First-principles data

With r2SCAN on r2SCAN+rVV10 geometries, we obtain for a C atom (in C4H12N, which has no bond to the surface; bonded to N and 3 C) of reacted tBuNH2 (turned into C4H12N (with H from the slab, with no bond to the surface)) on amorphous SiO2 surface at a coverage of 4.1 OH per nm² (coverage 0.69 per nm²) (remark: one small patch, and a learned potential made the glass; the surface is metastable, as it has a lower form; other products may be lower) a Bader atomic charge q(C) in the electronic ground state of 0.30 e, a Q_Bader of C (final state, incl. core-hole charge) of -0.74 e and an increase in the adsorbate's Bader electron population with the core hole (an overestimate of the charge transfer) of 0.08.
With r2SCAN on r2SCAN+rVV10 geometries, we obtain for a C atom (bonded to H, 2 C and Hf; one of 9 alike) of intact adsorbed HfCp2Cl2 on Ru(0001) (clean surface) (coverage 0.99 per nm²) (remark: at best metastable, as a reacted form is lower) a Bader atomic charge q(C) in the electronic ground state of -0.03 e, a Q_Bader of C (final state, incl. core-hole charge) of -1.29 e, an increase in the adsorbate's Bader electron population with the core hole (an overestimate of the charge transfer) of 0.74 and a full span of initial-state C 1s XPS shifts within the set of like atoms (highest − lowest) of 0.33 eV.